First-principles data

Q: What does WC give for a MgSc4Y5(110) slab (#123) (9.7 Å film)?
A: The electron work function is 2.29 eV.

Q: What does HISS give for a BiC2GeHf4(11-20) slab (#187) (5.0 Å film)?
A: The electron work function is 3.74 eV.